First-principles data

Task: estimate the LAK with a full core hole on r2SCAN geometries result for a hydroxyl's O at interstitial H (charge +1) in In-Ga-Zn oxide (amorphous, 3:1:1 metal atomic ratio) (remark: such values missed their lab check; a learned potential made the glass; some sites include a lasting rearrangement of the glass).
Answer: arithmetic mean of the oxygen K-edge onsets of 16 sites (defined at 0.25 Mb, 1 eV spectral broadening, energy axis calibrated with the measured ZnO peak) 533.24 eV, lowest O K-edge XAS onset energy among 16 sites (at a cross section of 0.25 Mb, broadened by 1 eV, aligned to the experimental ZnO peak) 532.31 eV, highest O K-edge XAS onset energy among 16 sites (at a cross section of 0.25 Mb, broadened by 1 eV, aligned to the experimental ZnO peak) 534.08 eV, standard deviation (1σ) of the O K-edge absorption onset over 16 sites 0.41 eV, O K-edge XAS centroid (528–548 eV, 1 eV broadening, calibrated to the measured ZnO peak, averaged over 16 sites) 539.20 eV and center of gravity of the O K-edge absorption spectrum between 528 and 548 eV (broadened by 1 eV, calibrated against the measured peak of ZnO, lowest of 16 sites) 538.70 eV

Q: What does r2SCAN with a full core hole give for an O atom (neighbours Zn at 1.82 Å (which has 3 O), Zn at 1.90 Å (4 O), In at 2.14 Å (5 O)) in low-density amorphous InGaZnO<sub>4</sub> (5.53 g/cm³) (defect-free, quenched sample 2, 1 eV broadening, energy scale calibrated to ZnO's measured peak) (remark: such values missed their lab check; a learned potential made the glass)?
A: The onset energy of the oxygen K-edge NEXAFS spectrum at the 0.25 Mb level is 531.56 eV, the absorption-weighted mean photon energy ⟨E⟩ at the O K edge from 528 to 548 eV is 538.69 eV, the E<sub>peak</sub> (O K-edge XAS, peak 1 of 3) is 533.1 eV, the O K-edge absorption peak energy (2nd of 3 peaks) is 536.7 eV and the O K-edge absorption peak energy (3rd of 3 peaks) is 543.4 eV.

Task: estimate the r2SCAN with a full core hole result for an O atom (neighbours Ga at 1.91 Å (which has 5 O), Ga at 1.94 Å (4 O), Zn at 2.04 Å (4 O), In at 2.14 Å (6 O)) in In-Ga-Zn oxide (amorphous, 1:2:1 metal atomic ratio) (defect-free, quenched sample 4, 1 eV broadening, energy scale calibrated to ZnO's measured peak) (remark: such values missed their lab check; a learned potential made the glass).
Answer: onset energy of the oxygen K-edge NEXAFS spectrum at the 0.25 Mb level 533.02 eV, absorption-weighted mean photon energy ⟨E⟩ at the O K edge from 528 to 548 eV 538.84 eV, E<sub>peak</sub> (O K-edge XAS, peak 1 of 3) 534.7 eV, O K-edge absorption peak energy (2nd of 3 peaks) 543.0 eV and O K-edge absorption peak energy (3rd of 3 peaks) 546.3 eV

Q: What does r2SCAN with half a core hole give for an O atom (of a hydroxyl; neighbours In at 2.18 Å (which has 6 O), Zn at 2.20 Å (6 O), In at 2.25 Å (6 O); H at 0.978 Å; 0.98 Å from the defect) at interstitial H (charge +1; as a hydroxyl; nearest metals In at 2.6 Å, Zn at 2.6 Å, In at 2.6 Å, In at 2.6 Å and In at 2.7 Å) in In-Ga-Zn oxide (amorphous, 5:1:3 metal atomic ratio) (1 eV broadening, energy scale calibrated to ZnO's measured peak) (remark: such values missed their lab check; a learned potential made the glass)?
A: The onset energy of the oxygen K-edge NEXAFS spectrum at the 0.25 Mb level is 533.39 eV, the absorption-weighted mean photon energy ⟨E⟩ at the O K edge from 528 to 548 eV is 539.77 eV, the E<sub>peak</sub> (O K-edge XAS, peak 1 of 2) is 537.6 eV and the O K-edge absorption peak energy (2nd of 2 peaks) is 540.3 eV.

Q: What does r2SCAN with half a core hole give for an O atom (neighbours Zn at 1.97 Å (which has 4 O), In at 2.13 Å (5 O), In at 2.19 Å (5 O), In at 2.22 Å (5 O)) in In-Ga-Zn oxide (amorphous, 2:1:1 metal atomic ratio) (defect-free, quenched sample 1, 1 eV broadening, energy scale calibrated to ZnO's measured peak) (remark: such values missed their lab check; a learned potential made the glass)?
A: The onset energy of the oxygen K-edge NEXAFS spectrum at the 0.25 Mb level is 532.01 eV, the absorption-weighted mean photon energy ⟨E⟩ at the O K edge from 528 to 548 eV is 538.26 eV, the E<sub>peak</sub> (O K-edge XAS, peak 1 of 2) is 534.0 eV and the O K-edge absorption peak energy (2nd of 2 peaks) is 538.3 eV.

Q: What does LAK with a full core hole on r2SCAN geometries give for an O atom (of a hydroxyl; neighbours Zn at 1.96 Å (which has 4 O), Zn at 2.01 Å (4 O), In at 2.36 Å (5 O); H at 0.980 Å; 0.98 Å from the defect) at interstitial H (charge +1; as a hydroxyl; nearest metals Zn at 2.3 Å, Zn at 2.4 Å, Zn at 2.5 Å, Zn at 2.6 Å and In at 2.7 Å) in In-Ga-Zn oxide (amorphous, 1:1:4 metal atomic ratio) (1 eV broadening, energy scale calibrated to ZnO's measured peak) (remark: such values missed their lab check; a learned potential made the glass)?
A: The onset energy of the oxygen K-edge NEXAFS spectrum at the 0.25 Mb level is 533.96 eV, the absorption-weighted mean photon energy ⟨E⟩ at the O K edge from 528 to 548 eV is 539.26 eV, the E<sub>peak</sub> (O K-edge XAS, peak 1 of 2) is 537.1 eV and the O K-edge absorption peak energy (2nd of 2 peaks) is 544.8 eV.

Q: What does r2SCAN with half a core hole give for an O atom (of a hydroxyl; neighbours Ga at 1.88 Å (which has 4 O), Zn at 2.03 Å (4 O), Zn at 2.14 Å (6 O); H at 1.020 Å; 1.02 Å from the defect) at interstitial H (charge +1; as a hydroxyl; nearest metals Ga at 2.3 Å, Ga at 2.3 Å, Zn at 2.7 Å, In at 2.8 Å and Zn at 3.0 Å) in amorphous In-Ga-Zn oxide (In:Ga:Zn = 2:1:2) (1 eV broadening, energy scale calibrated to ZnO's measured peak) (remark: such values missed their lab check; a learned potential made the glass)?
A: The onset energy of the oxygen K-edge NEXAFS spectrum at the 0.25 Mb level is 534.80 eV, the absorption-weighted mean photon energy ⟨E⟩ at the O K edge from 528 to 548 eV is 540.54 eV, the E<sub>peak</sub> (O K-edge XAS, peak 1 of 4) is 536.8 eV, the O K-edge absorption peak energy (2nd of 4 peaks) is 540.6 eV, the O K-edge absorption peak energy (3rd of 4 peaks) is 542.5 eV and the 4th peak energy in O K-XANES (of 4 peaks) is 546.6 eV.

Q: What does r2SCAN with a full core hole give for an O atom (neighbours In at 2.04 Å (which has 5 O), In at 2.14 Å (5 O), In at 2.17 Å (6 O)) in In-Ga-Zn oxide (amorphous, 10:1:1 metal atomic ratio) (defect-free, quenched sample 4, 1 eV broadening, energy scale calibrated to ZnO's measured peak) (remark: such values missed their lab check; a learned potential made the glass)?
A: The onset energy of the oxygen K-edge NEXAFS spectrum at the 0.25 Mb level is 530.88 eV, the absorption-weighted mean photon energy ⟨E⟩ at the O K edge from 528 to 548 eV is 538.39 eV, the E<sub>peak</sub> (O K-edge XAS, peak 1 of 3) is 532.4 eV, the O K-edge absorption peak energy (2nd of 3 peaks) is 540.6 eV and the O K-edge absorption peak energy (3rd of 3 peaks) is 547.1 eV.

Q: What does LAK with a full core hole on r2SCAN geometries give for an O atom (of a hydroxyl; neighbours In at 2.11 Å (which has 5 O), In at 2.14 Å (6 O); H at 0.988 Å; 0.99 Å from the defect) at interstitial H (charge +1; as a hydroxyl; nearest metals In at 2.4 Å, In at 2.6 Å, In at 2.8 Å, In at 2.9 Å and In at 3.4 Å) in amorphous In-Ga-Zn oxide (In:Ga:Zn = 3:1:2) (1 eV broadening, energy scale calibrated to ZnO's measured peak) (remark: such values missed their lab check; a learned potential made the glass)?
A: The onset energy of the oxygen K-edge NEXAFS spectrum at the 0.25 Mb level is 533.26 eV, the absorption-weighted mean photon energy ⟨E⟩ at the O K edge from 528 to 548 eV is 539.37 eV and the O K-edge NEXAFS peak energy (sole peak) is 537.5 eV.

Q: What does LAK with a full core hole on r2SCAN geometries give for an O atom (neighbours Zn at 2.06 Å (which has 4 O), Zn at 2.07 Å (5 O), In at 2.07 Å (5 O), In at 2.19 Å (5 O); 2.52 Å from the defect) at an O vacancy (charge +2; the missing O was bonded to 3 In and 1 Zn; nearest metals Zn at 2.1 Å, In at 2.4 Å, In at 2.6 Å, In at 2.7 Å and Zn at 2.8 Å) in amorphous In-Zn oxide (In:Zn = 1:1) (1 eV broadening, energy scale calibrated to ZnO's measured peak) (remark: such values missed their lab check; a learned potential made the glass)?
A: The onset energy of the oxygen K-edge NEXAFS spectrum at the 0.25 Mb level is 531.56 eV, the absorption-weighted mean photon energy ⟨E⟩ at the O K edge from 528 to 548 eV is 538.45 eV, the E<sub>peak</sub> (O K-edge XAS, peak 1 of 4) is 534.6 eV, the O K-edge absorption peak energy (2nd of 4 peaks) is 538.5 eV, the O K-edge absorption peak energy (3rd of 4 peaks) is 542.6 eV and the 4th peak energy in O K-XANES (of 4 peaks) is 546.3 eV.

Q: What does r2SCAN with half a core hole give for an O atom (of a hydroxyl; neighbours In at 2.15 Å (which has 6 O), In at 2.19 Å (6 O), In at 2.37 Å (5 O); H at 0.971 Å; 0.97 Å from the defect) at interstitial H (charge +1; as a hydroxyl; nearest metals In at 2.6 Å, In at 2.6 Å, In at 2.7 Å, In at 2.8 Å and Zn at 3.5 Å) in In-Ga-Zn oxide (amorphous, 5:1:6 metal atomic ratio) (1 eV broadening, energy scale calibrated to ZnO's measured peak) (remark: such values missed their lab check; a learned potential made the glass; includes a lasting rearrangement of the glass)?
A: The onset energy of the oxygen K-edge NEXAFS spectrum at the 0.25 Mb level is 533.40 eV, the absorption-weighted mean photon energy ⟨E⟩ at the O K edge from 528 to 548 eV is 540.01 eV, the E<sub>peak</sub> (O K-edge XAS, peak 1 of 2) is 539.5 eV and the O K-edge absorption peak energy (2nd of 2 peaks) is 543.1 eV.

Task: estimate the r2SCAN with a full core hole result for an O atom (neighbours In at 2.05 Å (which has 5 O), In at 2.09 Å (6 O), In at 2.09 Å (6 O)) in indium gallium oxide (amorphous, 1 In per 1 Ga) (defect-free, quenched sample 2, rearranged to a lower form, 1 eV broadening, energy scale calibrated to ZnO's measured peak) (remark: such values missed their lab check; a learned potential made the glass).
Answer: onset energy of the oxygen K-edge NEXAFS spectrum at the 0.25 Mb level 531.27 eV, absorption-weighted mean photon energy ⟨E⟩ at the O K edge from 528 to 548 eV 538.26 eV, E<sub>peak</sub> (O K-edge XAS, peak 1 of 3) 533.1 eV, O K-edge absorption peak energy (2nd of 3 peaks) 537.2 eV and O K-edge absorption peak energy (3rd of 3 peaks) 539.9 eV

Q: What does r2SCAN with half a core hole give for an O atom (neighbours Zn at 1.88 Å (which has 4 O), In at 2.13 Å (5 O), In at 2.26 Å (6 O), In at 2.48 Å (6 O)) in In-Ga-Zn oxide (amorphous, 1:1:2 metal atomic ratio) (defect-free, quenched sample 2, 1 eV broadening, energy scale calibrated to ZnO's measured peak) (remark: such values missed their lab check; a learned potential made the glass)?
A: The onset energy of the oxygen K-edge NEXAFS spectrum at the 0.25 Mb level is 531.17 eV, the absorption-weighted mean photon energy ⟨E⟩ at the O K edge from 528 to 548 eV is 538.44 eV, the E<sub>peak</sub> (O K-edge XAS, peak 1 of 4) is 532.9 eV, the O K-edge absorption peak energy (2nd of 4 peaks) is 536.0 eV, the O K-edge absorption peak energy (3rd of 4 peaks) is 538.4 eV and the 4th peak energy in O K-XANES (of 4 peaks) is 545.9 eV.

Task: estimate the r2SCAN with a full core hole result for an O atom (neighbours Zn at 1.90 Å (which has 4 O), Zn at 1.98 Å (4 O), In at 2.13 Å (5 O), In at 2.57 Å (6 O)) in amorphous In-Zn oxide (In:Zn = 1:3) (defect-free, quenched sample 3, 1 eV broadening, energy scale calibrated to ZnO's measured peak) (remark: such values missed their lab check; a learned potential made the glass).
Answer: onset energy of the oxygen K-edge NEXAFS spectrum at the 0.25 Mb level 531.75 eV, absorption-weighted mean photon energy ⟨E⟩ at the O K edge from 528 to 548 eV 538.24 eV, E<sub>peak</sub> (O K-edge XAS, peak 1 of 2) 534.1 eV and O K-edge absorption peak energy (2nd of 2 peaks) 543.2 eV

Task: estimate the r2SCAN with half a core hole result for an O atom (neighbours Ga at 1.82 Å (which has 4 O), In at 2.08 Å (5 O), In at 2.13 Å (5 O)) in indium gallium oxide (amorphous, 3 In per 1 Ga) (defect-free, quenched sample 3, 1 eV broadening, energy scale calibrated to ZnO's measured peak) (remark: such values missed their lab check; a learned potential made the glass).
Answer: onset energy of the oxygen K-edge NEXAFS spectrum at the 0.25 Mb level 531.51 eV, absorption-weighted mean photon energy ⟨E⟩ at the O K edge from 528 to 548 eV 538.83 eV, E<sub>peak</sub> (O K-edge XAS, peak 1 of 3) 533.1 eV, O K-edge absorption peak energy (2nd of 3 peaks) 534.7 eV and O K-edge absorption peak energy (3rd of 3 peaks) 540.1 eV

Task: estimate the r2SCAN with half a core hole result for an O atom (neighbours Ga at 1.81 Å (which has 4 O), Zn at 2.03 Å (5 O), Zn at 2.03 Å (5 O), In at 2.49 Å (6 O)) in In-Ga-Zn oxide (amorphous, 1:3:6 metal atomic ratio) (defect-free, quenched sample 4, 1 eV broadening, energy scale calibrated to ZnO's measured peak) (remark: such values missed their lab check; a learned potential made the glass).
Answer: onset energy of the oxygen K-edge NEXAFS spectrum at the 0.25 Mb level 532.11 eV, absorption-weighted mean photon energy ⟨E⟩ at the O K edge from 528 to 548 eV 538.87 eV, E<sub>peak</sub> (O K-edge XAS, peak 1 of 3) 534.2 eV, O K-edge absorption peak energy (2nd of 3 peaks) 537.6 eV and O K-edge absorption peak energy (3rd of 3 peaks) 540.2 eV

Task: estimate the r2SCAN with a full core hole result for the mean spectrum of 8 random O atoms in In-Ga-Zn oxide (amorphous, 4:1:1 metal atomic ratio) (defect-free, quenched sample 3, 1 eV broadening, energy scale calibrated to ZnO's measured peak) (remark: such values missed their lab check; a learned potential made the glass).
Answer: onset energy of the oxygen K-edge NEXAFS spectrum at the 0.25 Mb level 531.70 eV, absorption-weighted mean photon energy ⟨E⟩ at the O K edge from 528 to 548 eV 538.29 eV, E<sub>peak</sub> (O K-edge XAS, peak 1 of 2) 533.7 eV and O K-edge absorption peak energy (2nd of 2 peaks) 537.4 eV

Q: What does LAK with a full core hole on r2SCAN geometries give for an O atom (neighbours Ga at 1.86 Å (which has 5 O), Ga at 1.87 Å (4 O), In at 2.18 Å (5 O)) in In-Ga-Zn oxide (amorphous, 1:3:2 metal atomic ratio) (defect-free, quenched sample 3, 1 eV broadening, energy scale calibrated to ZnO's measured peak) (remark: such values missed their lab check; a learned potential made the glass)?
A: The onset energy of the oxygen K-edge NEXAFS spectrum at the 0.25 Mb level is 531.88 eV, the absorption-weighted mean photon energy ⟨E⟩ at the O K edge from 528 to 548 eV is 538.63 eV, the E<sub>peak</sub> (O K-edge XAS, peak 1 of 4) is 534.9 eV, the O K-edge absorption peak energy (2nd of 4 peaks) is 538.5 eV, the O K-edge absorption peak energy (3rd of 4 peaks) is 540.6 eV and the 4th peak energy in O K-XANES (of 4 peaks) is 547.2 eV.

Q: What does r2SCAN with a full core hole give for an O atom (neighbours Ga at 1.90 Å (which has 4 O), Ga at 1.93 Å (5 O), Ga at 1.93 Å (4 O)) in amorphous Ga2O3 (defect-free, quenched sample 2, 1 eV broadening, energy scale calibrated to ZnO's measured peak) (remark: such values missed their lab check; a learned potential made the glass)?
A: The onset energy of the oxygen K-edge NEXAFS spectrum at the 0.25 Mb level is 532.78 eV, the absorption-weighted mean photon energy ⟨E⟩ at the O K edge from 528 to 548 eV is 538.45 eV, the E<sub>peak</sub> (O K-edge XAS, peak 1 of 4) is 534.3 eV, the O K-edge absorption peak energy (2nd of 4 peaks) is 536.7 eV, the O K-edge absorption peak energy (3rd of 4 peaks) is 539.1 eV and the 4th peak energy in O K-XANES (of 4 peaks) is 546.5 eV.